Computed values

At the r²SCAN+D3(BJ) level, C6H12N4O8Ge (space group P-1, No. 2) shows a VRH shear modulus G of 3.17 GPa, a Hill Young's modulus E_H of 8.55 GPa and a VRH Poisson's ratio of 0.348.
At the MACE-MPA-0 (machine-learned potential) level, ordered Ta0.5Nb0.5Co3 (space group Pmm2, No. 25) shows a VRH shear modulus G of 79.77 GPa, a Hill Young's modulus E_H of 213.5 GPa, a VRH Poisson's ratio of 0.338, a polycrystalline longitudinal sound velocity of 5.546 km s⁻¹, a polycrystalline transverse sound velocity of 2.741 km s⁻¹ and a Debye temperature from elastic constants of 397.2 K.